DFT results

* BaSm2PtO5 [#127]: r2SCAN shifted to the HSE06 gap real part of the refractive index at 589 nm with the electric field perpendicular to c 2.26, nc(589 nm) 2.31